Compound, Symmetry, Method, Volume [Å³/atom]
Mn3Co2O5, "R-3m, no. 166", rigid-ion Morse (force field), 10
Rb4MnO3, "P-1, no. 2", PBE+U, 25